[r2SCAN] amorphous In-Ga oxide (In:Ga = 2:1), In atom (bonded to 6 O; 3.82 Å from the defect) at interstitial H (charge +1; as a hydroxyl; nearest metals In at 2.5 Å, In at 2.7 Å, Ga at 2.7 Å, In at 2.7 Å and In at 2.9 Å) (remark: such values missed their lab check, which had only other elements; a learned potential made the glass): quadrupole coupling C_Q of ¹¹⁵In = 142 MHz, field-gradient asymmetry η = 0.89
[LAK on r2SCAN geometries] amorphous ternary oxide containing indium and zinc in a mole ratio of 5 to 1, In atom (bonded to 5 O; 2.97 Å from the defect) at interstitial H (charge -1; as H on metal; nearest metals In at 1.8 Å, In at 2.2 Å, In at 2.8 Å, In at 3.0 Å and In at 3.3 Å) (remark: such values missed their lab check, which had only other elements; a learned potential made the glass; the structure isn't a minimum in HSE06; usually not the lowest form at this charge): quadrupole coupling C_Q of ¹¹⁵In = 154 MHz
[LAK on r2SCAN geometries] amorphous In-Zn oxide (In:Zn = 2:1), In atom (bonded to 5 O; 3.95 Å from the defect) at an O vacancy holding one H (charge +1; as H on metal; the missing O was bonded to 3 In and 1 Zn; nearest metals Zn at 2.0 Å, In at 2.1 Å, In at 2.2 Å, In at 2.8 Å and In at 3.5 Å) (remark: such values missed their lab check, which had only other elements; a learned potential made the glass): quadrupole coupling C_Q of ¹¹⁵In = 178 MHz